Task: estimate the r2SCAN result for Nb12Pd3In (Pmmm, #47).
Answer: In-site Vzz 0.74 ×10²¹ V/m², electric field gradient asymmetry η at the indium nucleus 0.78, magnitude of the In quadrupole coupling constant 13.8 MHz and highest nuclear quadrupole resonance frequency of indium 2.18 MHz

Q: What does r2SCAN give for Y2PdGe6 (Amm2, #38)?
A: The Pd-site Vzz is -3.72 ×10²¹ V/m², the electric field gradient asymmetry η at the palladium nucleus is 0.22, the magnitude of the Pd quadrupole coupling constant is 59.4 MHz and the highest nuclear quadrupole resonance frequency of palladium is 17.6 MHz.

Task: estimate the r2SCAN result for VCo8 (I4/mmm, #139).
Answer: V-site Vzz -0.78 ×10²¹ V/m², electric field gradient asymmetry η at the vanadium nucleus 0.00, magnitude of the V quadrupole coupling constant 0.975 MHz and highest nuclear quadrupole resonance frequency of vanadium 0.209 MHz

Task: estimate the r2SCAN result for BiMgIO6 (P312, #149).
Answer: Bi-site Vzz -9.73 ×10²¹ V/m², electric field gradient asymmetry η at the bismuth nucleus 0.00, magnitude of the Bi quadrupole coupling constant 99.3 MHz, highest nuclear quadrupole resonance frequency of bismuth 16.6 MHz, Mg-site Vzz 0.89 ×10²¹ V/m² and electric field gradient asymmetry η at the magnesium nucleus 0.00

Task: estimate the r2SCAN result for Ti6ZnSb (Pm-3, #200).
Answer: Ti-site Vzz 3.74 ×10²¹ V/m², electric field gradient asymmetry η at the titanium nucleus 0.87, magnitude of the Ti quadrupole coupling constant 22.3 MHz, highest nuclear quadrupole resonance frequency of titanium 4.40 MHz, Zn-site Vzz -0.37 ×10²¹ V/m² and electric field gradient asymmetry η at the zinc nucleus 0.55

Task: estimate the r2SCAN result for BaAl2Si2 (Pnma).
Answer: Ba-site Vzz -3.40 ×10²¹ V/m², electric field gradient asymmetry η at the barium nucleus 0.69, magnitude of the Ba quadrupole coupling constant 19.4 MHz and highest nuclear quadrupole resonance frequency of barium 10.4 MHz

Q: What does r2SCAN give for RbSb(SO4)2 (R32, #155)?
A: The Rb-site Vzz is 4.24 ×10²¹ V/m², the electric field gradient asymmetry η at the rubidium nucleus is 0.00, the magnitude of the Rb quadrupole coupling constant is 13.7 MHz, the highest nuclear quadrupole resonance frequency of rubidium is 6.84 MHz, the Sb-site Vzz is -3.61 ×10²¹ V/m² and the electric field gradient asymmetry η at the antimony nucleus is 0.00.

Q: What does r2SCAN give for Mn2CoRh (Imm2, #44)?
A: The Co-site Vzz is -1.33 ×10²¹ V/m², the electric field gradient asymmetry η at the cobalt nucleus is 0.93, the magnitude of the Co quadrupole coupling constant is 13.5 MHz, the highest nuclear quadrupole resonance frequency of cobalt is 2.63 MHz, the Rh-site Vzz is 3.20 ×10²¹ V/m² and the electric field gradient asymmetry η at the rhodium nucleus is 0.85.

Q: What does r2SCAN+U give for MnSn2F6 (C2/c, #15)?
A: The Mn-site Vzz is -3.27 ×10²¹ V/m², the electric field gradient asymmetry η at the manganese nucleus is 0.86, the magnitude of the Mn quadrupole coupling constant is 26.1 MHz, the highest nuclear quadrupole resonance frequency of manganese is 7.06 MHz, the Sn-site Vzz is -25.1 ×10²¹ V/m² and the electric field gradient asymmetry η at the tin nucleus is 0.17.

Q: What does r2SCAN+rVV10 give for Ga2TeSe2 (Cc, #9)?
A: The Te-site Vzz is -23.7 ×10²¹ V/m² and the electric field gradient asymmetry η at the tellurium nucleus is 0.41.

Task: estimate the r2SCAN result for RbCaInF6 (Imma, #74).
Answer: Rb-site Vzz -3.31 ×10²¹ V/m², electric field gradient asymmetry η at the rubidium nucleus 0.43, magnitude of the Rb quadrupole coupling constant 10.7 MHz, highest nuclear quadrupole resonance frequency of rubidium 5.50 MHz, Ca-site Vzz -3.19 ×10²¹ V/m² and electric field gradient asymmetry η at the calcium nucleus 0.54

Task: estimate the r2SCAN+U result for K2Cu3(SeO3)4 (P-1).
Answer: K-site Vzz 1.72 ×10²¹ V/m², electric field gradient asymmetry η at the potassium nucleus 0.54, magnitude of the K quadrupole coupling constant 2.51 MHz and highest nuclear quadrupole resonance frequency of potassium 1.32 MHz